1. Ga3 Rb1 (I-4m2, No. 119): DFT-PBE atomic volume 26.3 Å^3/atom